Simulation summary

Q: What does r²SCAN shifted to the HSE06 gap give for Li5CuF8 (space group R-3m)?
A: The n(0) is 1.50, the ε∞ is 2.25, the index of refraction n for 589 nm light is 1.53, the long-wavelength Δn is 0.015, the birefringence at 589 nm is 0.017 and the Vd is 23.

Task: estimate the r²SCAN+rVV10 shifted to the HSE06 gap result for Ta3SBr7 (space group Cm, monoclinic).
Answer: n(0) 2.59, ε∞ 6.68, index of refraction n for 589 nm light 2.21, long-wavelength Δn 0.382, birefringence at 589 nm 0.286 and direct absorption edge (α = 1 μm⁻¹) 1.61 eV

Q: What does r²SCAN+rVV10 shifted to the HSE06 gap give for C14H11GdN2O11 (space group P-1)?
A: The n(0) is 1.81, the ε∞ is 3.29, the index of refraction n for 589 nm light is 1.87, the long-wavelength Δn is 0.407, the birefringence at 589 nm is 0.470 and the Vd is 17.

Q: What does r²SCAN shifted to the HSE06 gap give for NaLi2Bi3S6 (space group C2/m)?
A: The n(0) is 2.97, the ε∞ is 8.84, the index of refraction n for 589 nm light is 3.36, the long-wavelength Δn is 0.173, the birefringence at 589 nm is 0.221 and the direct absorption edge (α = 1 μm⁻¹) is 2.49 eV.

Task: estimate the r²SCAN+U shifted to the HSE06 gap result for Co5O8 (space group C2, monoclinic).
Answer: n(0) 2.74, ε∞ 7.50, index of refraction n for 589 nm light 3.47, long-wavelength Δn 0.166, birefringence at 589 nm 0.610 and direct absorption edge (α = 1 μm⁻¹) 2.11 eV

Q: What does r²SCAN shifted to the HSE06 gap+SOC give for MgInGaTe4 (space group I-4)?
A: The n(0) is 2.81, the ε∞ is 7.88, the index of refraction n for 589 nm light is 3.32, the long-wavelength Δn is 0.021, the birefringence at 589 nm is 0.038 and the direct absorption edge (α = 1 μm⁻¹) is 1.94 eV.

Q: What does r²SCAN+rVV10 shifted to the HSE06 gap give for InAg2TlCl6 (space group R3, rhombohedral)?
A: The n(0) is 1.94, the ε∞ is 3.77, the index of refraction n for 589 nm light is 1.99, the long-wavelength Δn is 0.003, the birefringence at 589 nm is 0.004 and the Vd is 25.

Q: What does r²SCAN shifted to the HSE06 gap+SOC give for PbRbPS4 (space group P212121, orthorhombic)?
A: The n(0) is 2.34, the ε∞ is 5.47, the index of refraction n for 589 nm light is 2.49, the long-wavelength Δn is 0.099, the birefringence at 589 nm is 0.150 and the Vd is 11.